Calculated properties

Compound; Space group; Theory; r2SCAN lattice thermal conductivity κ_L in the b direction at 300 K from the phonon Boltzmann equation [W/m·K]; c-axis κ_lat at 300 K from first-principles Boltzmann transport (r²SCAN) [W/m·K]; Phonon mean-free-path at a normalised accumulated thermal conductivity of 0.5 at 300 K (Peierls–Boltzmann equation, r²SCAN) [nm]; Relative weight of four-phonon processes in the scattering of heat-conducting phonons at 300 K (r2SCAN Boltzmann transport) [%]; Highest principal lattice thermal conductivity (LTC) at 300 K from an r2SCAN phonon BTE calculation [W/m·K]
Cs4Sn2Br3Cl9; No. 8; r2SCAN; 0.43; 0.20; 5.2; 22.0; 0.43